DFT results

[optB86b-vdW] a bilayer of WSSe (S-W-Se from the bottom) on WSSe (Se-W-S from the bottom) sliding from AbA BcB to AbA CaC stacking, at +2% biaxial strain, sites lettered from the bottom, anions in capitals (remark: not checked against measurements; sensitive to the choice of valence shells): shear-type domain boundary energy (Frenkel-Kontorova) = 0.937 eV/nm, tensile domain wall energy γ_DW from the Frenkel-Kontorova model = 1.480 eV/nm, domain wall (DW) width (tensile type, Frenkel-Kontorova estimate) = 6.08 nm